DFT-r2SCAN run on Sc5Cu2Te (space group I4/mcm, no. 140) finished: Re(ε) at 633 nm = -1.0, imaginary part of the relative permittivity at 633 nm = 15
DFT-r2SCAN run on BaPtGa3 (space group I4mm, no. 107) finished: Re(ε) at 633 nm = -13, imaginary part of the relative permittivity at 633 nm = 16
DFT-r2SCAN run on SrCuAl (space group P4/nmm, no. 129) finished: Re(ε) at 633 nm = -13, imaginary part of the relative permittivity at 633 nm = 14
DFT-r2SCAN run on Pd2CuAl (space group P4/mmm) finished: Re(ε) at 633 nm = -8.2, imaginary part of the relative permittivity at 633 nm = 18
DFT-r2SCAN run on NiAlGe (space group P4/nmm, no. 129) finished: Re(ε) at 633 nm = 10, imaginary part of the relative permittivity at 633 nm = 14
DFT-r2SCAN run on Pd2Ag (space group I4/mmm, no. 139) finished: Re(ε) at 633 nm = -10, imaginary part of the relative permittivity at 633 nm = 17
DFT-r2SCAN run on Cu4Au (space group I4/m, no. 87) finished: Re(ε) at 633 nm = -10, imaginary part of the relative permittivity at 633 nm = 9.2
DFT-r2SCAN run on CoNi (space group R-3m, no. 166) finished: Re(ε) at 633 nm = -12, imaginary part of the relative permittivity at 633 nm = 21